DFT results

ZrMoWO8 (Cm) by rSCAN (remark: doubtful: it includes the strain energy of another functional's geometry) -> ZrMo₂O₈–ZrW₂O₈ mixing energy (C2/m endmembers as reference) 2.559 meV/atom